Simulation summary

Task: estimate the GGA-PBEsol result for a neutral hydrogen interstitial defect in BaYZn2Ge2 in P6_3/mmc (36-atom cell, μ_i = μ_i(pure element)).
Answer: defect formation enthalpy ΔH_f -0.75 eV

Task: estimate the SevenNet-l3i5 (machine-learned potential) result for diyttrium tritelluride in Fddd.
Answer: formation energy from the elements -1.45 eV/atom

Task: estimate the r2SCAN+rVV10 result for a substitutional lead impurity at the aluminum site in Y2InAlN4 in Pm (site fraction 1/4).
Answer: substitution energy 3.45 eV

Task: estimate the DD-r2SCANH result for a neutral thallium-on-sulfur antisite defect in RbTlS in C2/m (periodic cell with 36 atoms).
Answer: calculated energy of the lowest unoccupied state relative to the highest occupied state 1.575 eV, total spin magnetic moment of the cell 1 Bohr magnetons and largest atomic spin magnetic moment 0.117 Bohr magnetons